a trigonal BaGaSnH(11-20) slab [#156] (9.0 Å film) was studied in DFT-PBEsol, where its conduction band minimum below the vacuum level equals 3.4 eV. Within HISS, a hexagonal Ba2Zn2SiSn(11-20) slab [#187] (6.7 Å film) (remark: doubtful) is found to have a conduction band minimum below the vacuum level of 3.3 eV.